Simulation summary

According to PBEsol on HSE06 geometries, Mg on Al's site next to Mg on Al's site in wurtzite AlN (P63mc) (charge +1, spin 3/2, about C1 symmetry, nucleus: N with 3 Al at 1.90 to 1.93 Å and 1 Mg at 2.12 Å, 3.27 Å from the atom with the most spin) (remark: not a gapped ground state in this method) has a ¹⁴N Fermi contact hyperfine constant of 2.53 MHz, a ¹⁴N dipolar HFCC A_dip (A∥ = A_iso + 2A_dip) of 5.55 MHz, a ¹⁴N nuclear quadrupole coupling constant of 2.45 MHz and a Voronoi spin population of the atom of 0.381 electrons. According to r2SCAN on HSE06 geometries, a defect pair of a Li atom occupying a Ga lattice site and a S atom occupying a N lattice site (LiGa–SN) in wurtzite GaN (charge +1, spin 1, about Cs symmetry, nucleus: N with 4 Ga at 1.94 to 1.96 Å, 3.0 Å from the atom with the most spin, mean of 2 alike) (remark: in a test radical the isotropic part was over 25% off the all-electron value) has a ¹⁴N Fermi contact hyperfine constant of 1.97 MHz and a ¹⁴N dipolar HFCC A_dip (A∥ = A_iso + 2A_dip) of 1.41 MHz.